Computed values

Formula & Symmetry & Case & Functional & Remark & Fermi contact hyperfine coupling a$_{iso}$ of ¹⁷O [MHz] & ¹⁷O anisotropic hfi parameter (A∥ − a)/2 [MHz] & ¹⁷O C$_{Q}$ [MHz] & Local spin population from Voronoi analysis [electrons] \\
\hline
alpha-quartz SiO2 & P3221 & interstitial Cu, charge 0, spin 1/2, about C2 symmetry, nucleus: O with 2 Si at 1.62 Å, 4.57 Å from the atom with the most spin, mean of 2 alike & PBEsol on HSE06 geometries & this charge is never the stable one & -5.99 & -1.30 & -4.68 & 0.008 \\
monoclinic HfO2 & P21/c & Si on Hf's site next to interstitial O, charge +1, spin 1/2, about C1 symmetry, nucleus: O with 3 Hf at 2.04 to 2.10 Å, 2.51 Å from the atom with the most spin & PBEsol on HSE06 geometries & - & -3.13 & -5.60 & 2.08 & 0.034 \\